Calculations on interstitial ruthenium in wurtzite gallium nitride (charge +1, spin 1/2, about Cs symmetry, nucleus: Ru with 6 N at 2.21 to 2.50 Å and 6 Ga at 2.28 to 2.69 Å, part of the defect and with the most spin) with r²SCAN on HSE06 geometries (remark: not checked against measurements; this charge is never the stable one) yield a quadrupole coupling eQVzz/h of ¹⁰¹Ru of -93.4 MHz.